{"compound": "terbium cobalt carbide TbCoC", "space_group": "No. 131", "method": "PBEsol+DMFT", "largest lasting moment of a d shell in the paramagnet [μB]": 0.575, "largest instantaneous moment of a d shell [μB]": 1.521}